Simulation summary

W4S7Se (P3m1), Cl substituting for S (site 2 of 7), 3.57% Cl / PBE+D3(BJ) (remark: doubtful) / net spin magnetic moment per cell: 0.239 μB / maximum local spin moment: 0.029 μB
Ru11Pt (Pmm2), Fe substituting for Ru (site 1 of 7), 4.55% Fe / DFT-PBEsol (remark: doubtful) / net spin magnetic moment per cell: 1.705 μB
WMoTe4 (P-3m1), Fe substituting for Mo, 1 in 6 / rev-vdW-DF2 (remark: doubtful: the moment doesn't fit the electron count, so bands are partly filled on this k-mesh) / net spin magnetic moment per cell: 1.129 μB / maximum local spin moment: 1.014 μB
LuO<sub>7</sub>ScSi<sub>2</sub> (No. 5), N at the O position (site 3 of 4), 1/21 substitution / r2SCAN+rVV10 / net spin magnetic moment per cell: 1 μB / maximum local spin moment: 0.511 μB
GaIn<sub>3</sub>SSe<sub>3</sub> (No. 156), I at the Se position (site 1 of 3), 1/12 substitution / DFT-HSE06 (remark: doubtful) / net spin magnetic moment per cell: 0.000 μB / maximum local spin moment: 0.000 μB
ordered CdS<sub>0.75</sub>Te<sub>0.25</sub> (No. 156), As at the S position (site 2 of 3), 1/12 substitution / r2SCAN+D3(BJ) (remark: doubtful: the moment doesn't fit the electron count, so bands are partly filled on this k-mesh) / net spin magnetic moment per cell: 0.501 μB / maximum local spin moment: 0.060 μB
Pb2ZrTiO6 (Pmm2), N substituting for O (next to 2 Zr), 8.33% N / PBE+U / net spin magnetic moment per cell: 1 μB / maximum local spin moment: 0.643 μB
β-InSe (P63/mmc), P substituting for Se, 1 in 16 / optB88-vdW (remark: doubtful: the moment doesn't fit the electron count, so bands are partly filled on this k-mesh) / net spin magnetic moment per cell: 0.555 μB / maximum local spin moment: 0.119 μB
Mg<sub>5</sub>O<sub>7</sub>Zn<sub>2</sub> (No. 12), Cu at the Mg position (site 1 of 3), 10% Cu substitution / DFT-PBE / net spin magnetic moment per cell: 0.999 μB / maximum local spin moment: 0.582 μB
lithium manganese dioxide (LiMnO<sub>2</sub>) (No. 13), neutral native Li interstitial, calculated in a cell of 32 atoms / DFT-PBE (remark: doubtful) / net spin magnetic moment per cell: 0.080 μB / maximum local spin moment: 3.692 μB
Cd5S3Se2 (R3m), neutral Cd vacancy (site 2 of 5), 30-atom cell / PBEsol+D3 (remark: doubtful: the moment doesn't fit the electron count, so bands are partly filled on this k-mesh) / net spin magnetic moment per cell: 0.641 μB / maximum local spin moment: 0.134 μB
TiPN3 (Amm2), C substituting for N (next to 1 P), 1 in 18 / RPBE / net spin magnetic moment per cell: 1 μB / maximum local spin moment: 0.517 μB